First-principles data

[r2SCAN] YNi2Ge3 [I4/mmm], (101) slab, no spin: surface formation energy = 1.49 J/m^2
[PBEsol] Fe3AlSi2 [P4/mmm], (110) slab, no spin: surface formation energy = 2.48 J/m^2
[r2SCAN] HfIrCu [Cmcm]: magnetic moment = 0.00 μB per atom
[r²SCAN+rVV10] Sc2InS [P63/mmc], (10-12) slab: surface formation energy = 1.34 J/m^2
[r2SCAN] Ti4GaSi7 [I-4m2], (112) slab: surface formation energy = 1.80 J/m^2
[r2SCAN] Li2LaCu4 [I4/mmm], interstitial H atom: H binding energy (one added atom) = 0.41 eV, partial atomic volume of a single added H atom = 5.0 Å^3, change in total magnetization of the cell upon insertion of one H atom = 0.00 μ_B
[r²SCAN+rVV10] ordered Mg0.25Cd0.75S [P-43m]: volumetric mass density = 4.17 g/cm3, formation energy ΔE_cp relative to the most competing phases = 17 meV per atom, cohesion energy = 3.26 eV/atom
[r2SCAN] Rb4LaSb3O8 [P-3m1], no spin: volumetric mass density = 4.78 g/cm3, cohesion energy = 4.32 eV/atom